TM predicts that Ca2MgBeSb2H2 in P3m1 (periodic 3/3 multilayer) has a formation enthalpy of -0.55 eV per atom. HSE06 gives CdTiAlGa in Pmmm (1 + 1 superlattice) a bulk modulus of 104 GPa. PBEsol gives LaBrClI in Pm (periodic 3/3 multilayer) a formation enthalpy of -2.16 eV per atom. PBEsol predicts that LaFePdSb2 in P4/nmm has an electronic density of states near the Fermi level (within about 0.4 eV) of 0.854 states/eV per atom. PBEsol gives Ti4CrWAl2Ga2 in Pm (periodic 4/4 multilayer) an electronic density of states near the Fermi level (within about 0.4 eV) of 0.711 states/eV per atom and a spin polarization near EF of -16.95 %. r²SCAN+rVV10 gives a two-dimensional crystal of Ca2In2S5 (bilayer, 0° twist, S atop S) an EA of 4.67 eV. RPA@r²SCAN predicts that NaAgCdS2 in P3m1 has a formation enthalpy of -0.80 eV per atom. r²SCAN predicts that HfZrNi2Cu2Al2 in P3m1 (1 + 1 superlattice) has a calculated VBM–CBM gap of 0.00 eV.